Formula & Symmetry & System & Method & Quadrupole coupling eQVzz/h of ⁷⁵As [MHz] & Net spin on the atom (in its Voronoi cell) [electrons] \\
\hline
zinc-blende GaAs & F-43m & N on As's site next to interstitial H, charge 0, spin 1/2, about C3v symmetry, nucleus: As with 4 Ga at 2.43 to 2.45 Å, 2.43 Å from the atom with the most spin, mean of 3 alike & PBEsol on HSE06 geometries & 11.7 & 0.047 \\